{"compound": "ReNa2RbO4", "space_group": "I-4, No. 82", "method": "DFT (PBEsol)", "density [g cm⁻³]": 4.760, "average nearest-neighbor distance [Å]": 2.080, "lattice constant a [Å]": 5.744, "mean Na–neighbor distance (4 nearest neighbors) [Å]": 2.372}
{"compound": "TaNbNi", "space_group": "Fmmm", "system": "(110) surface, 8.4 Å film", "method": "DFT (r2SCAN)", "work function [eV]": 4.17}
{"compound": "HgPtCl6", "space_group": "C2/m", "method": "SCAN+rVV10", "enthalpy of formation [eV atom⁻¹]": -0.69}
{"compound": "Pd5MnAs", "space_group": "P4/mmm, No. 123", "system": "Ge_{As} defect, sublattice concentration 1/4", "method": "DFT (r2SCAN)", "density of states within about 0.4 eV of the Fermi energy [states/eV per atom]": 0.333, "spin polarization ratio near the Fermi energy [%]": 20.53, "net spin magnetic moment per cell [Bohr magnetons]": 18.07, "maximum site-projected spin moment [Bohr magnetons]": 4.331}
{"compound": "MoWSe2Te2", "space_group": "Pmm2, No. 25", "system": "neutral Se_{Te} defect (next to 3 W), 24-atom cell, μi = μi(pure element)", "method": "rVV10", "formation energy E_f [eV]": -0.68}
{"compound": "Ni3Pt2Co", "space_group": "Cm, No. 8", "system": "(0 1 0) facet, thickness t = 5.3 Å", "method": "HISS", "computed energy band gap [eV]": 0.00}
{"compound": "ZnSn7O8", "space_group": "Amm2, No. 38", "system": "neutral V_{Sn} defect (site 5 of 5), 32-atom cell, μi = μi(pure element)", "method": "r2SCAN+rVV10", "formation energy E_f [eV]": 2.97}
{"compound": "CsK2Br3", "space_group": "Immm", "system": "neutral Br vacancy (site 2 of 2), 30-atom cell, from the pure elements", "method": "SOGGA11", "remark": "doubtful: it includes the strain energy of another functional's geometry", "formation energy E_f [eV]": 3.88}